Compound; Case; Theory; Remark; avg. NN bond length at the C atom [Å]; C off-centering distance [Å]; Total moment μ_tot per dopant [Bohr magnetons]; Average nearest-neighbor distance of the replaced atom in the undoped crystal [Å]
GaAlAs2:C (P-4m2, [C] = 6.8×10²⁰ cm⁻³, 6.25% of Al sites); ordered alloy, periodic neutral dopants on -42m-symmetry sites, pristine r2SCAN cell; r2SCAN; not checked against measurements; 2.172; 0.00; 0.87; 2.454